Within DFT (PBEsol), SrAg₆F₈ [R3̄, rhombohedral] (-3% uniaxial strain along [1-100]) is found to have an energy relative to the unstrained structure of 0.611 meV/atom and a uniaxial stress (tension positive) of -0.416 GPa.
Within r²SCAN-L, delafossite CuInO₂ [R3̄m, rhombohedral] (+0.5% uniaxial strain along [0001]) is found to have an energy relative to the unstrained structure of 0.125 meV/atom and a uniaxial stress (tension positive) of 1.181 GPa.
Within SevenNet-l3i5 (machine-learned potential), Ir₆Zn₃Al₂Ga [Immm, orthorhombic] (+2.4% shear strain between [001] and [010]) is found to have an energy relative to the unstrained structure of 2.047 meV/atom and a shear stress of 1.969 GPa.
Within DFT (PBEsol), ordered MgSe₀.₅Te₀.₅ [R3̄m, rhombohedral] (-0.5% uniaxial strain along [1-100]) is found to have an energy relative to the unstrained structure of 0.172 meV/atom and a uniaxial stress (tension positive) of -0.455 GPa.
Within DFT (PBEsol), zircon-type LuVO₄ (+1.2% uniaxial strain along [001]) is found to have an energy relative to the unstrained structure of 1.444 meV/atom and a uniaxial stress (tension positive) of 3.007 GPa.
Al2BP3 [Imm2] (+2.25% biaxial strain in the (001) plane, other dimensions held) was studied in DFT (LDA), where its energy relative to the unstrained structure equals 12.15 meV/atom and its mean in-plane stress σ_∥ (positive = tensile) equals 4.957 GPa.
Within DFT (r2SCAN), ordered Sn₀.₅Ge₀.₂₅Si₀.₂₅ [P4̄m2, tetragonal] (-1.5% biaxial strain in the (001) plane, other dimensions held) is found to have an energy relative to the unstrained structure of 5.911 meV/atom and a mean in-plane stress σ_∥ (positive = tensile) of -2.217 GPa.
InGa₂P₃ [P3m1, trigonal] (-1.6% biaxial strain in the (0001) plane) was studied in SG4, where its energy relative to the unstrained structure equals 6.136 meV/atom and its mean in-plane stress σ_∥ (positive = tensile) equals -2.800 GPa.
hcp Fe (+0.75% biaxial strain in the (11-20) plane) was studied in EAM (force field), where its energy relative to the unstrained structure equals 0.263 meV/atom and its mean in-plane stress σ_∥ (positive = tensile) equals 0.457 GPa.
B₃N₂P [I4̄m2, tetragonal] (-1.5% biaxial strain in the (110) plane) was studied in GAM, where its energy relative to the unstrained structure equals 7.449 meV/atom and its mean in-plane stress σ_∥ (positive = tensile) equals -10.01 GPa.
ScInS2 [P63/mmc] (-4.5% biaxial strain in the (0001) plane, other dimensions held) was studied in DFT (r2SCAN), where its energy relative to the unstrained structure equals 38.91 meV/atom and its mean in-plane stress σ_∥ (positive = tensile) equals -6.743 GPa.
Within DFT (PBEsol), YSc5AlN7 [R3m] (-1% uniaxial strain along [1-100]) is found to have an energy relative to the unstrained structure of 1.262 meV/atom and a uniaxial stress (tension positive) of -3.638 GPa.
Within r²SCAN+SOC, Cs3Ag2Cl2Br3 [I4/mmm] (-2% uniaxial strain along [110]) is found to have an energy relative to the unstrained structure of 1.660 meV/atom and a uniaxial stress (tension positive) of -0.732 GPa.
Within DFT (r2SCAN), B3 BeSe (+2.25% shear strain between [001] and [110]) is found to have an energy relative to the unstrained structure of 1.910 meV/atom and a shear stress of 1.574 GPa.
B20 RuGe [P2₁3, cubic] (-0.5% uniaxial strain along [110]) was studied in DFT (r2SCAN), where its energy relative to the unstrained structure equals 0.271 meV/atom and its uniaxial stress (tension positive) equals -1.208 GPa.
Within CHGNet 0.3.0+D3(BJ) (machine-learned potential), rhombohedral MoS₂ (-2.4% biaxial strain in the (0001) plane) is found to have an energy relative to the unstrained structure of 15.85 meV/atom and a mean in-plane stress σ_∥ (positive = tensile) of -6.349 GPa.